Simulation summary

Calculations on Co10AlB3 (space group Fm-3m) with DFT-r2SCAN yield a Bader partial charge averaged over Co sites of -0.05 e, a Bader partial charge averaged over Al sites of 1.96 e and a Bader partial charge averaged over B sites of -0.50 e. With r2SCAN+U, we obtain for trigonal Fe$_2$SrBa$_3$O$_9$ (space group P$\bar{3}$m1, no. 164) a density-of-states mass of conduction electrons of 3.8 m_0, an effective DOS N$_c$ (T = 300 K) of 1.8e+20 per cm³, an energy separation to the next conduction band of the same spin of 0.27 eV, a hole effective mass of 3.7 m_0, a valence-band density-of-states effective mass of 5.4 m_0 and a N$_V$ (300 K) of 3.1e+20 per cm³. Calculations on trigonal Mn$_2$Ag$_{14}$Se$_9$ (space group P$\bar{3}$, no. 147) with DFT-r2SCAN yield an Ag-4d N(E$_F$) per eV per Ag atom of 0.004, a Mn-3d N(E$_F$) per eV per Mn atom of 0.005 and a Se-4p N(E$_F$) per eV per Se atom of 0.014. With r2SCAN+rVV10, we obtain for the 193Ir Mössbauer resonance in hexagonal IrLa$_6$Sb$_2$ (space group P$\bar{6}$2m, no. 189) an Ir Mössbauer isomer shift with respect to iridium metal of 2.38 mm/s. With DFT-r2SCAN, we obtain for BaMgAuSn2 (space group I-4m2) an absorption cross section per particle volume (C$_{abs}$/V) for a small sphere immersed in water, 400 to 700 nm of 14 μm²/μm³ and an absorption cross section per particle volume (C$_{abs}$/V) for a small sphere immersed in water, 700 to 1350 nm of 7.3 μm²/μm³. Calculations on CsLiNpO3 (space group Cmcm) with DFT-r2SCAN yield a conduction-band effective mass along c of 2.2 m_0, an effective electron mass in the a direction of 3.2 m_0 and a b-axis electron effective mass of 29 m_0. Calculations on orthorhombic In$_5$Sr (space group Cmmm, no. 65) with DFT-r2SCAN yield an elastic modulus c$_{11}$ of 48.5 GPa, an elastic modulus c$_{12}$ of 29.9 GPa, an elastic modulus c$_{13}$ of 36.6 GPa, an elastic modulus c$_{22}$ of 56.8 GPa, an elastic modulus c$_{23}$ of 32.1 GPa and an elastic modulus c$_{33}$ of 41.6 GPa. With DFT-r2SCAN, we obtain for tetragonal ordered MgGa$_{4.5}$Al$_{0.5}$ (space group P4/mmm, no. 123) a Ga–Al nearest-neighbor distance of 2.88 angstrom, a first-neighbor distance r(Ga–Ga) of 2.88 angstrom and a Mg–Ga nearest-neighbor distance of 2.93 angstrom. Calculations on Mn6O5F7 (space group C2) with r2SCAN+U yield a normalized volume derivative of the magnetic moment, (V/M)(dM/dV) of 0.06 and a B of 123 GPa. With DFT-r2SCAN, we obtain for tetragonal Rh$_3$MnLa$_2$Ge$_4$ (space group P$\bar{4}$m2, no. 115) a net spin moment of 0.00 μB/atom. Calculations on monoclinic C$_{16}$H$_{12}$CdCl$_2$N$_4$O$_2$ (space group C2/c, no. 15) with r2SCAN+rVV10 yield a ΔE$_{hull}$ of 180 meV/atom, an E$_{coh}$ of 5.13 eV/atom and a density ρ of 2.01 g cm⁻³. Calculations on RhPtZnAl (space group P4mm) with DFT-r2SCAN yield a perceptual lightness L* of 77, a redness (a*) of 2, a color parameter b* of 3 and a CIELAB chroma C* of 4.